First-principles data

Formula & Symmetry & Functional & Remark & Electron effective mass m* [m₀] \\
\hline
Zn$_2$Cd$_3$STe$_4$ & Cm, No. 8 & DFT (LDA) & - & 0.06 \\
Sn$_2$GeSTe$_2$ & P3m1, No. 156 & TASK & - & 0.21 \\
TiAg$_2$Se$_3$ & Imm2, No. 44 & DFT (r2SCAN) & - & 1.24 \\
GaAl$_4$CuO$_8$ & R3m, No. 160 & DFT (PBEsol) & - & 0.33 \\
InZn$_2$LiSe$_4$ & I$\bar{4}$2m, No. 121 & HISS & - & 0.19 \\
aluminum vanadate & Cmcm, No. 63 & DFT (LDA) & doubtful & 2.19 \\
In$_{2}$GaAlSb$_{2}$As$_{2}$ & P1 & MGGAC & doubtful & 0.11 \\
Ca$_2$Ba$_2$IBr$_7$ & Cm, No. 8 & r²SCAN+D3(BJ) & doubtful & 0.66 \\